γ-Si3N4 (Fd-3m), at 20 GPa | PBEsol+D3(BJ) | enthalpy relative to the I-43d phase -193.9 meV per atom